HSE12s+SOC predicts that monoclinic Ba₂MgIn₃ (space group Cm) (P = 0.5 GPa) has a theoretical band gap of 0.00 eV.

HSEsol+SOC gives orthorhombic TaNb₂VN₄ (space group Pmm2) a theoretical band gap of 0.00 eV.